Simulation summary

With SevenNet-0 (machine-learned potential), we obtain for monoclinic Li2 Na3 O6 Re1 [C2, No. 5] a ΔHf of -1.8 eV atom⁻¹.
Calculations on trigonal Mo1 S1 Se1 [P-3m1, No. 164] with r2SCAN (remark: doubtful: it includes the strain energy of another functional's geometry) yield a ΔHf of -0.9 eV atom⁻¹.
With MACE-MPA-0+D3(BJ) (machine-learned potential), we obtain for tetragonal As1 In5 P4 [I-4m2, No. 119] a ΔHf of -0.2 eV atom⁻¹.
With PET-MAD-S 1.6 (machine-learned potential), we obtain for ZrCuSiP [P4/nmm] a ΔHf of -0.8 eV atom⁻¹.
With PBE, we obtain for monoclinic Al2 As5 Ga2 In1 [Cm, No. 8] a ΔHf of -0.4 eV atom⁻¹.
Calculations on cubic K2SnCl6 [Fm-3m] with r2SCAN (remark: doubtful: it includes the strain energy of another functional's geometry) yield a ΔHf of -1.7 eV atom⁻¹. In experiments on it, the formation enthalpy is -1518 kJ/mol (single crystal, 298 K).
With rVV10, we obtain for TeSe [C2] a ΔHf of 0.0 eV atom⁻¹.
Calculations on Pt2Si3 [P63/mmc] with PBE yield a ΔHf of -0.5 eV atom⁻¹.
With PET-OMat-S (machine-learned potential), we obtain for orthorhombic Ge2 Mg1 Sc1 [Amm2, No. 38] a ΔHf of -0.4 eV atom⁻¹.
Calculations on rhombohedral B2 N1 P1 [R3m, No. 160] with LAK (remark: doubtful: it includes the strain energy of another functional's geometry) yield a ΔHf of -0.3 eV atom⁻¹.
Calculations on monoclinic Ga5 In3 Se8 [Cm, No. 8] with PBE+D3(BJ) yield a ΔHf of -0.5 eV atom⁻¹.
With SevenNet-0 (machine-learned potential), we obtain for cubic Al1 In1 Nb6 [Pm-3, No. 200] a ΔHf of -0.1 eV atom⁻¹.